Compound; Method; Remark; Unrelaxed work of separation [J/m²]; Spacing [Å]; Work function of the contact [eV]; Change of vacuum level on adding the sheet [eV]
1L-PtSe2 on a Cu3Au (111) electrode; r²SCAN+rVV10; -; 0.926; 2.49; 5.20; -0.361
1L-MoSSe (Se side down) on an IrO2 (110) electrode; r²SCAN+rVV10; -; 0.439; 2.44; 6.06; 0.0883
1L-TiS3 on a TaSe2 electrode; r²SCAN+rVV10; -; 0.299; 3.37; 5.60; -0.0836
1L-SnO on a RuAl (110) electrode; r²SCAN+rVV10; the sheet didn't stay whole; 2.13; 2.40; 4.85; -0.670
monolayer ZrNCl on Ta(111); r²SCAN+rVV10; -; 0.979; 2.32; 3.91; 0.608
monolayer MoSi2N4 on NbS2; r²SCAN+rVV10; -; 0.329; 3.28; 6.28; -0.828
monolayer WS2 on Pt(100); r²SCAN+rVV10; -; 1.50; 2.26; 5.83; -0.989
1L-MoS2 on a Tl (0001) electrode; r²SCAN+rVV10; -; 0.498; 3.06; 3.56; 0.902